TlNbOBr4 (space group C2), at 4 GPa
functional: HSE06
theoretical band gap Eg: 1.4 eV